First-principles data

Within rev-vdW-DF2, PdPtSn2S6 [Cm] is found to have a hole effective mass (harmonic mean over directions) of 1.234 m0. Within r2SCAN+D3(BJ), C14H4Br6N4 [P-1] (remark: doubtful) is found to have a hole effective mass (harmonic mean over directions) of 2.207 m0. CdSnSeTe [P63mc] was studied in r2SCAN+rVV10, where its hole effective mass (harmonic mean over directions) equals 0.299 m0. Within r2SCAN meta-GGA, HgPb3Se2Te2 [R3m] is found to have a hole effective mass (harmonic mean over directions) of 0.534 m0. CsSbTe2 [R3m] ([0001]–[11-20] shear strain: +3.6%) was studied in r2SCAN meta-GGA (remark: doubtful), where its hole effective mass (harmonic mean over directions) equals 1.355 m0. Within r2SCAN meta-GGA, Ag2HfS2Se [C2/m] is found to have a hole effective mass (harmonic mean over directions) of 0.669 m0. Within MVS, CaSe [R-3m] (remark: doubtful) is found to have a hole effective mass (harmonic mean over directions) of 1.385 m0. Within WC, Li2CdSTe [P3m1] (+3% (0001) biaxial strain) is found to have a hole effective mass (harmonic mean over directions) of 0.504 m0, a strain energy of 8.235 meV atom⁻¹ and an average in-plane stress (σ_xx + σ_yy)/2 (tensile > 0) of 2.013 GPa.